Simulation summary

DFT (r2SCAN) predicts that Ga1 In4 Mg4 in I4/mmm has a nearest neighbours (Mg–Ga) of 3.08 Å and a nearest neighbours (In–In) of 3.14 Å.

r2SCAN+rVV10 gives C16H12 in P21/c a nearest neighbours (C–H) of 1.08 Å and a nearest neighbours (C–C) of 1.34 Å.

r2SCAN+rVV10 predicts that Br2 Na5 S4 Ta1 in Amm2 has a nearest neighbours (Ta–S) of 2.28 Å, a nearest neighbours (Na–S) of 2.70 Å and a nearest neighbours (Na–Br) of 2.77 Å.

DFT (r2SCAN) predicts that Bi1 Cu4 P10 in R3m has a nearest neighbours (P–P) of 2.19 Å, a nearest neighbours (Cu–P) of 2.22 Å and a nearest neighbours (Cu–Bi) of 2.88 Å.

DFT (r2SCAN) gives F1 H4 K1 O4 in Pbca a nearest neighbours (O–H) of 0.98 Å, a nearest neighbours (H–F) of 1.56 Å and a nearest neighbours (K–F) of 2.70 Å.

r2SCAN+U gives Cr1 O2 Si1 in P2/c a nearest neighbours (Si–O) of 1.91 Å and a nearest neighbours (Cr–O) of 1.97 Å.

DFT (r2SCAN) predicts that Ni2 Y1 Zn2 in I4/mmm has a nearest neighbours (Ni–Zn) of 2.37 Å and a nearest neighbours (Y–Zn) of 3.01 Å.

DFT (r2SCAN) predicts that Li2PuSe3 in C2/m has a nearest neighbours (Li–Se) of 2.76 Å and a nearest neighbours (Pu–Se) of 2.81 Å.

r2SCAN+U predicts that Cr2 Li4 O16 Sn3 V3 in P1 has a nearest neighbours (Li–O) of 1.74 Å, a nearest neighbours (V–O) of 1.81 Å, a nearest neighbours (Cr–O) of 2.01 Å and a nearest neighbours (Sn–O) of 2.02 Å.

DFT (r2SCAN) predicts that In1 Rh2 Y2 in C2/c has a nearest neighbours (Rh–Rh) of 2.57 Å, a nearest neighbours (Rh–In) of 2.72 Å and a nearest neighbours (Y–Rh) of 2.88 Å.

DFT (r2SCAN) predicts that Rh1 Ta1 Zn2 in P4mm has a nearest neighbours (Zn–Zn) of 2.62 Å, a nearest neighbours (Rh–Zn) of 2.64 Å and a nearest neighbours (Ta–Rh) of 2.66 Å.

r2SCAN+rVV10 predicts that Bi3 S2 Te2 in C2/m has a nearest neighbours (Bi–S) of 2.77 Å and a nearest neighbours (Bi–Te) of 3.20 Å.

DFT (r2SCAN) predicts that Co3 Si1 V2 in P63/mmc has a nearest neighbours (Co–Co) of 2.27 Å, a nearest neighbours (Co–Si) of 2.30 Å and a nearest neighbours (V–Co) of 2.63 Å.

r2SCAN+rVV10 gives Ce3 K4 Na1 S8 in R-3m a nearest neighbours (Ce–S) of 2.76 Å, a nearest neighbours (Na–S) of 2.91 Å and a nearest neighbours (K–S) of 3.12 Å.

DFT (r2SCAN) gives Al9 Er1 Fe4 Si6 in P42/nmc a nearest neighbours (Fe–Si) of 2.28 Å, a nearest neighbours (Fe–Al) of 2.42 Å and a nearest neighbours (Er–Al) of 2.96 Å.

DFT (r2SCAN) predicts that ScHf2In3 in P4/mmm has a nearest neighbours (Hf–In) of 3.11 Å, a nearest neighbours (In–In) of 3.12 Å and a nearest neighbours (Sc–Sc) of 3.12 Å.

DFT (r2SCAN) gives Rh2 Ti2 Zn3 in C2/m a nearest neighbours (Zn–Zn) of 2.46 Å and a nearest neighbours (Ti–Rh) of 2.53 Å.

r2SCAN+rVV10 predicts that Ag2 Br8 Sr1 Th1 in P-1 has a nearest neighbours (Ag–Br) of 2.59 Å, a nearest neighbours (Th–Br) of 2.82 Å and a nearest neighbours (Sr–Br) of 2.99 Å.

r2SCAN+U predicts that Cl6 Pu1 Rb1 Tl2 in P21/c has a nearest neighbours (Pu–Cl) of 2.73 Å, a nearest neighbours (Tl–Cl) of 3.13 Å and a nearest neighbours (Rb–Cl) of 3.22 Å.

DFT (r2SCAN) predicts that Zr6NiTe2 in P-62m has a nearest neighbours (Zr–Ni) of 2.61 Å and a nearest neighbours (Zr–Te) of 2.99 Å.

r2SCAN+rVV10 gives C13H13BrCuN2O2 in P-1 a nearest neighbours (H–O) of 0.98 Å, a nearest neighbours (H–C) of 1.08 Å, a nearest neighbours (N–C) of 1.29 Å, a nearest neighbours (C–O) of 1.32 Å, a nearest neighbours (N–Cu) of 1.94 Å and a nearest neighbours (Cu–Br) of 2.34 Å.

r2SCAN+rVV10 gives Tl2(SeH)I in P21/m a nearest neighbours (H–Se) of 1.48 Å, a nearest neighbours (Tl–Se) of 3.19 Å and a nearest neighbours (H–I) of 3.23 Å.

r2SCAN+rVV10 predicts that At6 Fr2 Gd1 Li1 in Fm-3m has a nearest neighbours (Li–At) of 3.02 Å, a nearest neighbours (Gd–At) of 3.11 Å and a nearest neighbours (Fr–At) of 4.33 Å.

r2SCAN+U predicts that Ba2CeYO5 in Cmc21 has a nearest neighbours (Y–O) of 2.22 Å, a nearest neighbours (Ce–O) of 2.23 Å and a nearest neighbours (Ba–O) of 2.54 Å.